Simulation summary

| crystal | symmetry | case | method | remark | result |
|---|---|---|---|---|---|
| reaction MoO₂HCl(g) + e⁻ → MoO₂H⁺(g, rearranged) + Cl⁻(g) + e⁻ | - | - | ωB97M-V//ωB97X-D3(BJ) | not checked against measurements; unsure, as CCSD(T) disagrees | thermochemical threshold energy at 0 K 8.63 eV |
| polar dissociation of an isolated RhOCl₂ molecule to RhOCl⁺ and Cl⁻ by electron impact | - | - | PBE0-D3(BJ)//ωB97X-D3(BJ) | not checked against measurements; a ground state's spin is unsure | thermochemical threshold energy at 0 K 9.28 eV |
| Si2 Ti1 | Fddd, No. 70 | diffusion of interstitial ruthenium, axes a < b < c | r2SCAN | not checked against measurements | migration barrier (along [110]) 0.40 eV; migration barrier (in all three dimensions) 0.53 eV; solution energy at the highest saddle (against bulk Ru) 2.66 eV |
| decomposition of adsorbed SiF₃CH₃ to adsorbed CH₃ and adsorbed SiF₃ on the Mo(110) surface | - | - | harmonic transition-state theory on RPBE//rev-vdW-DF2 | the saddle is mainly another motion than the bond's breaking; the reactant is unbound in this method, so this means little | log10 of the forward rate constant in s⁻¹ (200 °C) 2.0; log10 of the forward rate constant in s⁻¹ (300 °C) 3.5; log10 of the forward rate constant in s⁻¹ (400 °C) 4.6 |
| amorphous InGaZnO₄ with a low mass density of 4.75 g cm⁻³ | - | O atom (bonded to 1 In, 1 Ga and 2 Zn; 3.51 Å from the defect) at interstitial H (charge -1; as a hydroxyl; nearest metals Zn at 2.4 Å, Zn at 2.4 Å, Zn at 2.5 Å, Zn at 2.5 Å and Ga at 2.6 Å) | r2SCAN | not checked against measurements; a learned potential made the glass; it may ionize in a larger cell; metals trap two of the electrons, and in HSE06 such forms are almost never as stable as charge +1; without the cell's charged background, about 0.2 eV higher per unit of positive charge; with the core hole its sign may differ | initial-state O 1s binding-energy shift (relative to its element's mean in the defect-free film) 0.36 eV; initial-state O 1s binding-energy shift (relative to the same atom without the defect) -0.45 eV |
| slab model of the monoclinic ZrO₂ (1̄01) surface (P21/c, free-standing, 8 cation layers) | - | with 3 H2O taken up on each face per 35 Å² cell | PBEsol on r2SCAN+rVV10 geometries | not checked against measurements; sensitive to the arrangement of H | magnitude of the difference between its faces' vacuum levels 0.00 eV |
| adlayer of hfac on Ru(0001) | - | 1.59 nm² cell, hfac: hexafluoroacetylacetonate | optB88-vdW//rev-vdW-DF2 | not checked against measurements; a forced packing, past saturation | mean formation energy per adsorbate (3.8 per nm², against H2O(g), CH4(g), HF(g) and H2(g)) 8.78 eV; mean formation energy per adsorbate (4.4 per nm², against H2O(g), CH4(g), HF(g) and H2(g)) 9.29 eV |
| gas-phase reaction [Mo(NEtMe)4]2 → 2 Mo(NEtMe)4 | - | - | ωB97M-V//PBE0-D3(BJ) | not checked against measurements; the dimer is a loose pair | dissociation enthalpy at 298 K 30.4 kJ/mol; Gibbs energy of reaction at 298 K and 1 bar -24 kJ/mol; Gibbs energy of reaction at 500 K and 1 bar -65 kJ/mol; Gibbs energy of reaction at 700 K and 1 bar -105 kJ/mol |
| the aqueous reaction H2O + Si(OSiH3)3(NHSiH3) → SiH3(NH2) + Si(OH)(OSiH3)3 | - | undissociated molecules at 1 mol/L in pure water, no explicit solvent | r2SCAN-D4/SMD//B3LYP-D4 | checked against only a few measurements | Gibbs energy of reaction at 25 °C -37.1 kJ/mol |
| supported Ni cluster of 3 atoms on α-SiO₂(101) (cristobalite) with 4.9 single SiOH/nm² | - | lowest form found, unreacted with the surface | rev-vdW-DF2 | the same calculation in r2SCAN+rVV10 missed its lab check; rests on an intact structure that is metastable against reacting with the surface; the flat form isn't level | binding energy per atom against isolated adatoms (positive if bound) 0.86 eV; energy per atom relative to the bulk metal 2.51 eV |
| rearranged form of bare β-Ga2O3(010), after replacing 0.7 O per nm² by 2 Br each | - | reaction O(surface) + Br2(g) → 2 Br(surface) + 1/2 O2(g), 1.37 nm² cell | r2SCAN+rVV10 | not checked against measurements; a rebuilt layer, which a real surface needn't reach | mean reaction energy (from zero up to this coverage) -1.94 eV |
| gas-phase ligand exchange MoH2Cp2 + Al(CH3)2Cl → MoHCp2Cl + AlH(CH3)2 | - | - | transition-state theory with Eckart tunneling on PW6B95-D3(BJ)//ωB97X-D3(BJ) | not checked against measurements | log10 of the rate constant in cm³ molecule⁻¹ s⁻¹ (100 °C, high-pressure limit) -27.2; log10 of the rate constant in cm³ molecule⁻¹ s⁻¹ (200 °C, high-pressure limit) -24.8; log10 of the rate constant in cm³ molecule⁻¹ s⁻¹ (300 °C, high-pressure limit) -23.1; log10 of the rate constant in cm³ molecule⁻¹ s⁻¹ (400 °C, high-pressure limit) -22.0 |
| amorphous HfO₂ with 6.7 OH/nm² | - | reaction OH* + AcOH → OAc* + H2O (AcOH = acetic acid), 1.19 nm² cell, gas at 10 Pa | transition-state theory on ωB97M-V//r2SCAN+rVV10 | r2SCAN+rVV10 missed its lab check on sticking probabilities; one patch of a glass that a learned potential made; with estimated vibrations | log10 of the net rate per site in s⁻¹, ignoring competing reactions (150 °C) 4.5; log10 of the net rate per site in s⁻¹, ignoring competing reactions (250 °C) 4.5; log10 of the net rate per site in s⁻¹, ignoring competing reactions (350 °C) 4.4; log10 of the net rate per site in s⁻¹, ignoring competing reactions (450 °C) 4.4 |
| diamond (C) | - | aluminum at an interstitial site (Alᵢ) | r2SCAN with HSE06 band edges | a lower state may be missing; not converged with the cell's size; the host's gap may be too narrow | transition level above valence band (0/-1) 2.56 eV; transition level below conduction band (0/-1) 2.73 eV; transition level above valence band (-1/-2) 4.57 eV; transition level below conduction band (-1/-2) 0.73 eV |
| AlN(0001), with three F for every four top Al atoms | - | surface N atom (bonded to 4 Al; 2.5 Å below the surface's top heavy atom; one of 5 alike) | r2SCAN+rVV10 | the slab has an unscreened polarization field | shortest bond length N-Al 1.82 Å; longest bond length N-Al 1.87 Å |
| reaction CF₃CH=CHCF₃(g) + e⁻ → CF₃CHCHCF₂(g) + F⁻(g) | - | parent molecule: (E)-1,1,1,4,4,4-hexafluoro-2-butene | r2SCAN-D4//ωB97X-D3(BJ) | not checked against measurements | thermochemical threshold energy at 0 K 1.25 eV |
| a-In–Ga–Zn–O with cation ratio In:Ga:Zn = 10:1:1 | - | O atom (bonded to 4 In; 3.74 Å from the defect) at interstitial H (charge +1; as a hydroxyl; nearest metals In at 2.6 Å, In at 2.6 Å, In at 3.0 Å, In at 3.1 Å and In at 3.2 Å) | r2SCAN | not checked against measurements; a learned potential made the glass; includes a lasting rearrangement of the glass; without the cell's charged background, about 0.2 eV higher per unit of positive charge; with the core hole its sign may differ | initial-state O 1s binding-energy shift (relative to its element's mean in the defect-free film) 0.66 eV; initial-state O 1s binding-energy shift (relative to the same atom without the defect) 0.41 eV |
| H interstitial near Si₃N₄ on both polar faces of GaN | - | 1.8 Å into the amorphous Si3N4 from interface 2, the N face, (000-1), of GaN against Si3N4, bonded to 1 N at charge +1, bonded to 1 Si at charge -1 | HSE06 | one site in one model; a metastable level; the H stays a proton, with its electrons on the stack's own atoms; its depth differs with its charge; this method missed its lab check; includes rebonding | mass-weighted displacement ΔQ between the charge states (0/-1) 10.3 amu^½ Å |
| silicon-rich hydrogenated amorphous silicon nitride (SiN:H) with 13% H (modelled as Si52N56H16) | - | reaction Si-Si + H2O → Si-OH + H-Si of one molecule with one Si-Si bond, at one 2.58 Å bond picked as typical, with the attacked Si bonded to 3 N and 1 Si, and the leaving Si to 3 N and 1 Si at angles of 100°, 117° and 123° to the bond | r2SCAN on r2SCAN+rVV10 geometries | not checked against measurements; the glass is a bond-switching model | energy of the molecule beside the bond before it reacts (relative to the free gas and the empty glass) 0.45 eV |
| O_i defect in amorphous Ga-Zn oxide, cation ratio Ga:Zn = 1:5 | - | at a site where it rests at charge 0 as a peroxide ion, with O bonded to Ga at 1.93 Å, Zn at 2.03 Å, Zn at 2.18 Å, and O bonded to Zn at 2.07 Å, Ga at 2.25 Å | HISS | a learned potential made the glass; not checked against measurements, and a related check on crystals missed; one site in one model | transition level below conduction band (0/-2) 1.60 eV; transition level above valence band (0/-2) 1.80 eV |
| 2H-MoS₂ | - | titanium-on-molybdenum substitution (Ti_Mo) | r2SCAN+rVV10 | the spin is unsure | unpaired electrons (charge 0) 0.0; unpaired electrons (charge -1) 1; unpaired electrons (charge -2) 0.0; local moment on the Ti atom (charge -1, in its PAW sphere) 0.10 μB |
| amorphous HfF₄ | - | reaction Hf* + F* + Si(CH3)3(OCH3)(g) → Hf(OCH3)* + SiF(CH3)3(g) at a top Hf atom (originally bonded to 6 F), 1.39 nm² cell | r2SCAN+rVV10 | not checked against measurements; one site of one small amorphous model | reaction energy of the ligand's uptake -0.52 eV |
| hydroxylated α-Al₂O₃(0001) surface with 15.3 bridging OH groups per nm² | - | O atom (bonded to C and Hf; accepting an H bond from O; one of 3 alike) of intact adsorbed Hf(OMe)4, coverage 0.73 per nm² | r2SCAN on r2SCAN+rVV10 geometries | - | Bader charge of O (ground state) -1.23 e; Bader charge of O (with the core hole, counting its charge) -0.71 e; adsorbate's gain of Bader electrons with the core hole (which overstates the charge transfer) 0.14; range of the initial-state O 1s shifts over the like atoms (highest less lowest) 0.17 eV |
| rutile GeO₂ | P4₂/mnm, No. 136 | nitrogen–vacancy complex (N_O–Vac_O), in its lowest form at each charge | HSE06 | not checked against measurements | change in formation energy at a hydrostatic volume change of -1.5% (charge -1, Fermi level at the valence band top) 99 meV; change in formation energy at a hydrostatic volume change of +1.5% (charge -1, Fermi level at the valence band top) -112 meV; change in formation energy at -2% biaxial strain in the (001) plane (charge -1, Fermi level at the valence band top) 319 meV; change in formation energy at +2% biaxial strain in the (001) plane (charge -1, Fermi level at the valence band top) -378 meV; change in formation energy at -1% strain under uniaxial stress along [100] in the most favourable orientation (charge -1, Fermi level at the valence band top) 47 meV; change in formation energy at +1% strain under uniaxial stress along [100] in the most favourable orientation (charge -1, Fermi level at the valence band top) -50 meV |